Simulation summary

Task: estimate the r2SCAN result for Fe5RuTa6 (Cmmm).
Answer: mean Bader charge (Ta) 0.89 e, mean Bader charge (Fe) -0.76 e and mean Bader charge (Ru) -1.51 e

Q: What does r2SCAN+rVV10 give for Sb5SnY8 (I-4)?
A: The mean Bader basin volume (Y) is 18.1 Å³, the mean Bader basin volume (Sn) is 41.2 Å³ and the mean Bader basin volume (Sb) is 40.8 Å³.